{"compound": "Mg2InN", "space_group": "P63/mmc", "system": "(11-20) surface, 8.0 Å film", "method": "MS-B86bl", "remark": "doubtful", "density of states within about 0.2 eV of the Fermi level [states/eV per atom]": 0.269}